At the transition-state theory on ωB97M-V//r2SCAN+rVV10 level, the reaction Ru(PhEt)(Et-chd) → Ru(PhEt)* + Et-chd (Ru(PhEt)(Et-chd) = (1-ethyl-1,4-cyclohexadiene)(ethylbenzene)ruthenium) on adsorbate-free amorphous HfO2 (1.19 nm² cell, gas at 10 Pa) (remark: r2SCAN+rVV10 missed its lab check on sticking probabilities; a lower path may exist; crowded by its periodic images; one patch of a glass that a learned potential made) shows an Arrhenius activation energy at 250 °C, relative to the adsorbed state of 1.61 eV, a common logarithm of the forward reaction rate coefficient (per second, from the adsorbed state) at 250 °C of -0.4, a log10(k_rev/s⁻¹) at 250 °C of 0.4 and a log10 of the reactive sticking probability at 250 °C of -2.2.

At the transition-state theory on HSE06-D3(BJ)//r2SCAN+rVV10 level, the reaction AlHMe2 → AlC2H6* + H* (AlHMe2 = hydridodimethylaluminium) at a full inhibitor layer of (dimethylamino)trimethylsilane (bound by SiMe3(NMe2) + H* → SiC3H9* + C2H7N; 2.8 per nm²) on a-SiO2 with a surface OH coverage of 4.1 per nm² (1.45 nm² cell, gas at 10 Pa) (remark: not checked against measurements; one patch of a glass that a learned potential made; the slab has a lower form; with estimated vibrations) shows an Arrhenius activation energy at 250 °C, relative to the adsorbed state of 0.75 eV, a common logarithm of the forward reaction rate coefficient (per second, from the adsorbed state) at 250 °C of 5.6, a log10(k_rev/s⁻¹) at 250 °C of -9.1 and a log10 of the reactive sticking probability at 250 °C of -7.5.